First-principles data

MgSn2 (space group Immm) by PBE -> bulk modulus 45 GPa
ThTiF8 (space group Pm) by r2SCAN+rVV10 -> bulk modulus 31 GPa